Computed values

## amorphous 4:1:1 indium-gallium-zinc oxide, Zn atom (bonded to 4 O; 3.39 Å from the defect) at an O vacancy holding one H (charge +1; as H on metal; the missing O was bonded to 2 In, 1 Ga and 1 Zn; nearest metals In at 2.1 Å, Ga at 2.1 Å, In at 2.2 Å, Zn at 2.4 Å and Zn at 3.4 Å)
HSE06 on r2SCAN geometries results
remark: such values missed their lab check; a learned potential made the glass
⁶⁷Zn C_Q: 24.4 MHz

## amorphous 2:1:1 indium-gallium-zinc oxide, Zn atom (neighbours O at 1.98, 2.00 and 2.01 Å; H at 1.64 Å; nearest metal Zn at 2.96 Å; 1.64 Å from the defect) at interstitial H (charge -1; as H on metal; nearest metals Zn at 1.6 Å, In at 2.0 Å, In at 2.4 Å, Zn at 2.8 Å and Ga at 3.7 Å)
LAK on r2SCAN geometries results
remark: such values missed their lab check; a learned potential made the glass; usually not the lowest form at this charge; includes a lasting rearrangement of the glass
⁶⁷Zn C_Q: 13.0 MHz
ηQ: 0.26